DFT results

r²SCAN gives RuCaO₄ (P1̄) a magnetic moment per atom of 0.0 μB/atom. r²SCAN gives MoBi₆O₁₂ (R3̄) a magnetic moment per atom of 0.0 μB/atom. r²SCAN+rVV10 predicts that Tl₂TeS₃ (Pnma) has a magnetic moment per atom of 0.0 μB/atom. r²SCAN gives Zn₄TeSe₃ (R3m) a magnetic moment per atom of 0.0 μB/atom.